DFT results

According to DFT-r2SCAN, Sr3Ir2Ge2 (space group Pbcm) has an unscreened plasma frequency of 1.89 eV, an RMS Fermi velocity of 2.86 ×10⁵ m/s, a ρλ of 42.4 ×10⁻¹⁶ Ω m², a smallest intraband plasma frequency of 1.26 eV, a maximum plasma frequency of 2.24 eV and a best-axis ρλ of 35.1 ×10⁻¹⁶ Ω m².